At the HSE06 on r2SCAN geometries level, an O atom (bonded to 1 In, 1 Ga and 2 Zn; 2.72 Å from the defect) at interstitial H (charge +1; as a hydroxyl; nearest metals Zn at 2.2 Å, Zn at 2.3 Å, Zn at 2.4 Å, In at 2.8 Å and In at 2.9 Å) in amorphous oxide with a metal composition of In:Ga:Zn = 5:1:6 (remark: such values missed their lab check; a learned potential made the glass) shows a C_Q(¹⁷O) of -2.44 MHz.